Computed values

With MACE-MPA-0 (machine-learned potential), we obtain for LaAlP₂O₆ (R3̄m) (remark: without LO-TO splitting) a highest optical phonon frequency at Γ of 873 cm^-1.
Calculations on Ta5TiGa2C2 (Amm2) with PBEsol (remark: without LO-TO splitting) yield a highest optical phonon frequency at Γ of 685 cm^-1.